First-principles data

Calculations on Y2RhSi (Amm2) with DFT (r2SCAN) yield an energy of formation of -0.89 eV per atom. As measured, RhBr3 (monoclinic, C2/m) has a density of 5.56 g/cm³. With r²SCAN+U+rVV10, we obtain for RhBr3 (P63/mcm) a density of 5.20 g/cm³ and an energy above competing phases of 55 meV/atom. With DFT (PBEsol), we obtain for GeMn8 (I4/mmm, tetragonal) a density of 8.61 g/cm³, an energy above competing phases of 41 meV/atom and a states at Fermi level of 0.98 per eV per atom. Calculations on orthorhombic ZnSnN2 (Pna21) with DFT (r2SCAN) yield an energy of formation of -0.09 eV per atom. With r²SCAN+rVV10, we obtain for Ag2HgSnTe4 (I-4) a bulk modulus of 44 GPa. Measurements on SiC (P63mc) find a thermal conductivity of 4.9 W/(cm K) (4H, 298 K, high purity). Calculations on 4H-silicon carbide with Boltzmann equation in r²SCAN yield a share of the lattice thermal conductivity that is tunnelling between modes at 300 K by the Boltzmann equation in r2SCAN of 0.00 %, a ratio of the best direction's lattice thermal conductivity to the worst's at 300 K by the Boltzmann equation in r2SCAN of 1.26, a lattice thermal conductivity in its worst direction at 300 K by the Boltzmann equation in r2SCAN of 341.57 W/(m K), a mean width of the phonons, as a share of their frequency, in r2SCAN at 300 K of 0.1 % and a mean lattice thermal conductivity in r2SCAN at 300 K of 400.08 W/(m K). Calculations on AgZn2GaS4 (I-42m) with hybrid DFT (HSE06) yield a volume of 20.8 Å³ per atom. With DFT (r2SCAN), we obtain for HfOZr2 (C2/c, monoclinic) a root-mean-square Fermi velocity of 3.08 10⁵ m/s, a plasma frequency along a of 1.60 eV, a plasma frequency along b of 1.61 eV and a plasma frequency along c of 2.38 eV.